Computed values

We ran HSE06 on substitutional Nb on the Si site in 4H-silicon carbide (4H polytype, charge 0, spin 1/2, on the quasi-cubic site of Si, about C1 symmetry, nucleus: Si with 4 C at 1.86 to 1.91 Å, 3.02 Å from the atom with the most spin) (remark: not fully relaxed; the isotropic part lacks core polarization) and found that its principal ²⁹Si hyperfine value (smallest in size) is -40.1 MHz, its principal ²⁹Si hyperfine value (middle in size) is -40.9 MHz and its principal ²⁹Si hyperfine value (largest in size) is -44.6 MHz.